Computed values

IrAl (space group Pm-3m), Cl migration by the interstitial mechanism, under 1 bar of Cl2, as if the solution stayed dilute and no compound formed
functional: RPBE + harmonic transition-state theory on rescaled r2SCAN geometries and vibrations
remark: not checked against measurements; the real crystal is probably full of vacancies, unlike this ideal one; the small cell strains the interstitial, raising its energy; the small cell strains the saddle, raising its energy
log₁₀ of the permeability Φ (atoms m⁻¹ s⁻¹) at 100 °C: -97.7
log₁₀ of the permeability Φ (atoms m⁻¹ s⁻¹) at 400 °C: -46.3
log₁₀ of the permeability Φ (atoms m⁻¹ s⁻¹) at 800 °C: -22.4

OsAl (space group Pm-3m, No. 221), diffusion of interstitial boron, P_B2H6 = P_H2 = 1 bar, hypothetical dilute solution with compound formation suppressed
functional: RPBE + harmonic transition-state theory on rescaled r2SCAN geometries and vibrations
remark: not checked against measurements; beyond the dilute limit, so only a formal value
log₁₀ of the permeability Φ (atoms m⁻¹ s⁻¹) at 400 °C: 9.0
log₁₀ of the permeability Φ (atoms m⁻¹ s⁻¹) at 800 °C: 16.3